crystal & space group & case & functional & result \\
\hline
Si₅CGe₄ & R3m, rhombohedral & uniaxial strain ε = -3% along [0001] & WC & density of states within about 0.2 eV of the Fermi level 0.073 states/eV per atom \\
Mn₂As (manganese arsenide) & P4/nmm, tetragonal & at the lattice parameters of Mn₂Sb & PBEsol+SOC & magnetic moment 1.77 μB/atom \\